Simulation summary

Crystal	Symmetry	System	Method	Result
scheelite-type hafnium germanate	-	biaxially strained by +2.4% in the (110) plane	r2SCAN0	strong-absorption onset (α = 10 μm⁻¹) 7.497 eV; 589 nm reflectivity 9.946 %; n(589 nm) 1.921; k at 589 nm 0.000; n(193 nm) 2.202; k at 193 nm 0.000
Ni$_{2}$Co$_{5}$	I4/mmm	P = 2 GPa	DFT (PBEsol)	cell volume per atom 10.3 Å^3/atom